First-principles data

formula, symmetry, functional, result, measured
Ca2Pt2Ge, Immm, r²SCAN, calculated density 8.58 g/cc; cohesive energy 4.88 eV/atom; DOS at the Fermi level 0.447 per eV per atom, -
monoclinic AlNbO4, -, r²SCAN+D4, calculated density 4.35 g/cc; energy above the convex hull of competing phases -16 meV per atom, -
SrIrSn2, Cmcm, r²SCAN, calculated density 8.82 g/cc; energy above the convex hull of competing phases -26 meV per atom; cohesive energy 4.47 eV/atom; DOS at the Fermi level 0.43 per eV per atom, -
LiIn3P2S2, P-4m2, r²SCAN+rVV10, calculated density 4.14 g/cc; energy above the convex hull of competing phases 11 meV per atom; cohesive energy 3.58 eV/atom, -
Ti2IrB2, Cmmm, r²SCAN, calculated density 9.32 g/cc; energy above the convex hull of competing phases 9 meV per atom; cohesive energy 6.81 eV/atom; DOS at the Fermi level 0.41 per eV per atom, -
BaPb2P2, R-3m, r²SCAN, calculated density 6.50 g/cc; cohesive energy 3.43 eV/atom; DOS at the Fermi level 0.02 per eV per atom, -
Li4BeAl3, P-4m2, r²SCAN, calculated density 1.69 g/cc; cohesive energy 2.74 eV/atom; DOS at the Fermi level 0.172 per eV per atom, -
SrBrO2(ClO2), Cm, r²SCAN, calculated density 3.78 g/cc; energy above the convex hull of competing phases 348 meV per atom; cohesive energy 3.06 eV/atom, -
Hg3CdSe, P4/nmm, r²SCAN+rVV10, calculated density 9.44 g/cc; energy above the convex hull of competing phases 141 meV per atom; cohesive energy 1.40 eV/atom; DOS at the Fermi level 0.18 per eV per atom, -
YAgSe2, P2_12_12_1, r²SCAN, calculated density 5.91 g/cc; energy above the convex hull of competing phases 10 meV per atom; cohesive energy 4.44 eV/atom, "density 5.79 g/cm³ (orthorhombic, AgErSe2 type, X-ray density)"
Cs2PdCl2F3, I4/mmm, r²SCAN, calculated density 3.77 g/cc; cohesive energy 3.35 eV/atom, -
SrCu2Ga, R-3m, PBEsol, calculated density 5.83 g/cc; DOS at the Fermi level 0.47 per eV per atom, -
Ba2YVO6, Fm-3m, r²SCAN, calculated density 6.03 g/cc; energy above the convex hull of competing phases 99 meV per atom; cohesive energy 6.19 eV/atom, -
KOsAs, P4/nmm, r²SCAN+rVV10, calculated density 5.84 g/cc; cohesive energy 4.36 eV/atom, -
CaGaN, P4/nmm, HSE06, calculated density 4.28 g/cc; energy above the convex hull of competing phases 7 meV per atom, "CaGaN (phase not stated): density 4.268 g/cm³ (tetragonal, X-ray density)"
CsPdH, Cmcm, r²SCAN, calculated density 5.01 g/cc; energy above the convex hull of competing phases -40 meV per atom; cohesive energy 2.67 eV/atom, -
Sr2FeH6, Fm-3m, r²SCAN, calculated density 3.88 g/cc; energy above the convex hull of competing phases -140 meV per atom; cohesive energy 3.05 eV/atom, -
La2BCN, I4mm, r²SCAN+rVV10, calculated density 6.39 g/cc; energy above the convex hull of competing phases 78 meV per atom; cohesive energy 6.32 eV/atom; DOS at the Fermi level 0.36 per eV per atom, -
NaFe2Al6Si3, P6/mmm, r²SCAN, calculated density 3.30 g/cc; energy above the convex hull of competing phases 10 meV per atom; cohesive energy 4.02 eV/atom; DOS at the Fermi level 0.18 per eV per atom, -
YCu2Si2, I4/mmm, r²SCAN+rVV10, calculated density 5.85 g/cc; energy above the convex hull of competing phases -103 meV per atom; cohesive energy 5.09 eV/atom; DOS at the Fermi level 0.23 per eV per atom, -
ZrNF, P2_1/c, r²SCAN+rVV10, calculated density 5.47 g/cc; energy above the convex hull of competing phases -89 meV per atom; cohesive energy 6.78 eV/atom, -
NbRh2B2, P3_1, r²SCAN, calculated density 9.40 g/cc; energy above the convex hull of competing phases -9 meV per atom; cohesive energy 6.55 eV/atom; DOS at the Fermi level 0.45 per eV per atom, -
Fe3Pd2Zn, P-3m1, PBE, calculated density 9.13 g/cc; energy above the convex hull of competing phases 150 meV per atom; cohesive energy 3.95 eV/atom; DOS at the Fermi level 0.84 per eV per atom, -
KNaNb2O6, R3, r²SCAN+rVV10, calculated density 4.55 g/cc; energy above the convex hull of competing phases 16 meV per atom; cohesive energy 6.06 eV/atom, "K0.5Na0.5NbO3 (alloy, Amm2): density 4.46 g/cm³ (hot-pressed, dense ceramic)"
AuGaAl, F-43m, PBEsol, calculated density 8.94 g/cc; DOS at the Fermi level 0.29 per eV per atom, -
Li6NiCo2O6F3, C2/m, r²SCAN+U, calculated density 4.26 g/cc; energy above the convex hull of competing phases 8 meV per atom, -
Bi(BF4)F2, P1, r²SCAN, calculated density 5.26 g/cc; energy above the convex hull of competing phases 12 meV per atom; cohesive energy 4.53 eV/atom, -
CuHgSCl, Pmma, r²SCAN+rVV10, calculated density 6.23 g/cc; energy above the convex hull of competing phases 16 meV per atom; cohesive energy 2.81 eV/atom, "CuHgSCl (orthorhombic): density 6.16 g/cm³ (295 K, from X-ray cell)"
PbPoO3, R3m, r²SCAN, calculated density 8.34 g/cc; energy above the convex hull of competing phases 66 meV per atom; cohesive energy 3.79 eV/atom, -
MgHgIn, P4mm, r²SCAN, calculated density 8.28 g/cc; cohesive energy 1.64 eV/atom; DOS at the Fermi level 0.36 per eV per atom, -
3R-ZrCl2, -, r²SCAN+D4, calculated density 4.10 g/cc; energy above the convex hull of competing phases -90 meV per atom, -
Pb2BiVO6, Cmc2_1, r²SCAN, calculated density 7.76 g/cc; energy above the convex hull of competing phases 6 meV per atom; cohesive energy 4.74 eV/atom, -